DFT results

We ran GGA-PBEsol on CdGePAs (Cc) and found that its softest optical mode frequency at q = 0 (negative if unstable) is 49.53 cm⁻¹.

When OsCrTlO6 (P312) is calculated with PET-OMat-S (machine-learned potential), the softest optical mode frequency at q = 0 (negative if unstable) is 51.62 cm⁻¹.

When SnFe3Ge (R-3m) is calculated with r²SCAN (remark: doubtful), the softest optical mode frequency at q = 0 (negative if unstable) is 80.26 cm⁻¹.

We ran SevenNet-0 (machine-learned potential) on Mg4CuGa (C2/c) and found that its softest optical mode frequency at q = 0 (negative if unstable) is 49.70 cm⁻¹.

We ran MACE-MPA-0+D3(BJ) (machine-learned potential) on Sn3S4Se2 (R3) and found that its softest optical mode frequency at q = 0 (negative if unstable) is 68.76 cm⁻¹.

We ran GGA-PBEsol on La2MgCa (P4/mmm) and found that its softest optical mode frequency at q = 0 (negative if unstable) is 70.95 cm⁻¹.

We ran rigid-ion Morse (force field) on SnZnO3 (Pnc2) and found that its softest optical mode frequency at q = 0 (negative if unstable) is 87.47 cm⁻¹.

We ran GGA-PBEsol on Ba2YS3 (C2/m) and found that its softest optical mode frequency at q = 0 (negative if unstable) is 80.50 cm⁻¹.

When NiPd5 (P4/mmm) is calculated with GGA-PBEsol, the softest optical mode frequency at q = 0 (negative if unstable) is 78.71 cm⁻¹.

We ran SevenNet-0 (machine-learned potential) on ZnMgSr2 (R3m) and found that its softest optical mode frequency at q = 0 (negative if unstable) is 63.85 cm⁻¹.

When Ga2Zn2Au7 (Imm2) is calculated with GGA-PBEsol, the softest optical mode frequency at q = 0 (negative if unstable) is 21.83 cm⁻¹.

When CoFe4Zr5 (P4/mmm) is calculated with EAM (force field), the softest optical mode frequency at q = 0 (negative if unstable) is 68.54 cm⁻¹.

We ran GGA-PBEsol on TaHfSi (I4/mmm) and found that its softest optical mode frequency at q = 0 (negative if unstable) is 101.1 cm⁻¹.

When CoFe2Mn2 (Fmmm) is calculated with r²SCAN (remark: doubtful: it relaxed to a cell whose proportions differ from the given one's by over 8%), the softest optical mode frequency at q = 0 (negative if unstable) is 23.99 cm⁻¹.

We ran GGA-PBEsol on Ti6C2O (P42/mnm) and found that its softest optical mode frequency at q = 0 (negative if unstable) is 87.85 cm⁻¹.

We ran SevenNet-0 (machine-learned potential) on PdMg5 (P4/mmm) and found that its softest optical mode frequency at q = 0 (negative if unstable) is 69.73 cm⁻¹.

We ran MACE-MPA-0 (machine-learned potential) on RuMnLaP2 (I-4m2) (remark: doubtful: it relaxed to a cell whose proportions differ from the given one's by over 8%) and found that its softest optical mode frequency at q = 0 (negative if unstable) is 49.50 cm⁻¹.

We ran SevenNet-l3i5+D3(BJ) (machine-learned potential) on SnCu2Cl6 (R3) and found that its softest optical mode frequency at q = 0 (negative if unstable) is 59.13 cm⁻¹.

We ran GGA-PBEsol on SnPt5 (C2/m) and found that its softest optical mode frequency at q = 0 (negative if unstable) is 74.55 cm⁻¹.

When Co4NbTi5 (P4/mmm) is calculated with GGA-PBEsol, the softest optical mode frequency at q = 0 (negative if unstable) is 63.71 cm⁻¹.

When MnFe3Ni2 (C2/m) is calculated with GGA-PBEsol (remark: doubtful), the softest optical mode frequency at q = 0 (negative if unstable) is 135.9 cm⁻¹.

We ran PET-OMat-S (machine-learned potential) on CuNi2Ru2 (I4/mmm) and found that its softest optical mode frequency at q = 0 (negative if unstable) is 121.0 cm⁻¹.

When LuCsTe2 (R-3m) is calculated with GGA-PBEsol, the softest optical mode frequency at q = 0 (negative if unstable) is 51.15 cm⁻¹.

We ran PET-OMat-S (machine-learned potential) on Co4HfAs2 (P42/mnm) and found that its softest optical mode frequency at q = 0 (negative if unstable) is 65.55 cm⁻¹.

We ran GGA-PBEsol on AuYCaGe (F-43m) and found that its softest optical mode frequency at q = 0 (negative if unstable) is 63.67 cm⁻¹.

We ran SevenNet-0 (machine-learned potential) on Zn2Cd2Se3Te (R3m) and found that its softest optical mode frequency at q = 0 (negative if unstable) is 29.10 cm⁻¹.

When Ti3NSe (Cmcm) is calculated with SevenNet-0 (machine-learned potential), the softest optical mode frequency at q = 0 (negative if unstable) is 86.51 cm⁻¹.

We ran MACE-MPA-0 (machine-learned potential) on SrMgPtGa2 (Imm2) and found that its softest optical mode frequency at q = 0 (negative if unstable) is 71.94 cm⁻¹.

When SnAg2Te3 (Cmc21) is calculated with PET-OMat-S (machine-learned potential), the softest optical mode frequency at q = 0 (negative if unstable) is 19.54 cm⁻¹.

We ran rVV10 on Ga5In3Se4S4 (Pm) and found that its softest optical mode frequency at q = 0 (negative if unstable) is 41.17 cm⁻¹.

When InGa4Sb5 (Imm2) is calculated with SevenNet-l3i5 (machine-learned potential), the softest optical mode frequency at q = 0 (negative if unstable) is 36.43 cm⁻¹.

We ran GGA-PBEsol on CuGa2AsTe2 (I-4m2) and found that its softest optical mode frequency at q = 0 (negative if unstable) is 50.71 cm⁻¹.